First-principles data

crystal & system & functional & remark & result \\
\hline
gaseous CuCp(OH) & name: (cyclopentadienyl)(hydroxo)copper & B2GP-PLYP-D3(BJ)//ωB97X-D3(BJ) & not checked against measurements; the double hybrid and the other functionals disagree; an electronic state is unsure & vertical detachment energy of the rearranged anion 3.92 eV \\
gaseous CF2=C=CF2 & name: tetrafluoroallene & PBE0-D3(BJ)//ωB97X-D3(BJ) & not checked against measurements & negative-ion vertical detachment energy 1.96 eV \\